Computed values

We ran HSEsol on the (111) facet of CuSn2 intermetallic (space group Fm-3m, No. 225) (7.4 Å slab) (remark: doubtful: it includes the strain energy of another functional's geometry) and found that its specific surface energy is 0.54 J m⁻².
We ran HSE06 hybrid DFT on the (110) surface of Hf5CoZn4 (space group P4/mmm) (6.8 Å film) (remark: doubtful: it includes the strain energy of another functional's geometry) and found that its specific surface energy is 1.82 J m⁻².
When body-centered cubic Na(111) surface (19.3 Å slab) is calculated with r2SCAN+D3(BJ) (remark: doubtful: it includes the strain energy of another functional's geometry), the specific surface energy is 0.33 J m⁻². As measured, Na (Im-3m) has a mean surface energy of 0.28 J/m².
When ZnLaPS(11-20) surface (space group R-3m, No. 166) (8.6 Å slab) is calculated with HISS (remark: doubtful: it includes the strain energy of another functional's geometry), the specific surface energy is 0.54 J m⁻².
We ran EAM (force field) on the (010) surface of CoPt3Ni2 (space group Cmmm) (5.7 Å film) and found that its specific surface energy is 2.50 J m⁻².
When the (100) facet of MoNi2Si2 (molybdenum nickel silicide) (space group P4/mbm, No. 127) (10.1 Å slab) is calculated with MACE-MPA-0 (machine-learned potential), the specific surface energy is 2.26 J m⁻².
When the (110) facet of MnAuAg intermetallic (space group I4mm, No. 107) (9.4 Å slab) is calculated with DFT-LDA (remark: doubtful: it includes the strain energy of another functional's geometry), the specific surface energy is 1.69 J m⁻².
We ran HISS on the (110) facet of Fe3Al2B2 (iron aluminum boride) (space group Cmmm, No. 65) (11.4 Å slab) (remark: doubtful: it includes the strain energy of another functional's geometry) and found that its specific surface energy is 2.05 J m⁻².
We ran PET-OMat-S (machine-learned potential) on the (110) facet of AuInSb (gold indium antimonide) (space group F-43m, No. 216) (9.4 Å slab) and found that its specific surface energy is 0.30 J m⁻².
We ran MACE-MPA-0 (machine-learned potential) on SnGeSiO6(11-20) surface (space group P312, No. 149) (9.6 Å slab) and found that its specific surface energy is 1.22 J m⁻².
When the (110) facet of Co3Ni2Al5 intermetallic (space group P4/mmm, No. 123) (8.0 Å slab) is calculated with HSE06 hybrid DFT (remark: doubtful: it includes the strain energy of another functional's geometry), the specific surface energy is 2.21 J m⁻².
When the (110) surface of ScInZnSe3 (space group Cmcm) (7.5 Å film) is calculated with r2SCAN meta-GGA, the specific surface energy is 0.42 J m⁻².